DFT results

HISS + transition-state theory with r²SCAN prefactors predicts that an O vacancy in amorphous InGaZnO4 of low density (5.24 g/cm³) (remark: a learned potential made the glass; not checked against measurements) has a standard deviation over samples of Ea for defect diffusion, charge state +2, T from 100 to 400 °C of 0.27 eV.

r²SCAN+rVV10 predicts that acetic acid adsorbed on α-quartz SiO2(0001) with 9.7 geminal silanols per nm² (non-dissociative adsorption, θ = 0.70 nm⁻²) has a H-bond distance (shortest), adsorbate O-H donor, H···O acceptor of 1.67 Å, a largest Δd(C-O) on adsorption of -0.045 Å, a largest Δd(O-H) on adsorption of 0.031 Å and a largest Δd(C-C) on adsorption of -0.005 Å.